Simulation summary

Task: estimate the r²SCAN result for Cd2Hg2SeTe3 in Cm, monoclinic.
Answer: Cd4SeTe3–Hg4SeTe3 mixing energy (Cm endmembers as reference) 3.594 meV/atom

Task: estimate the PBE result for Cd3HgSeTe3 in Cm.
Answer: Cd4SeTe3–Hg4SeTe3 mixing energy (Cm endmembers as reference) 2.444 meV/atom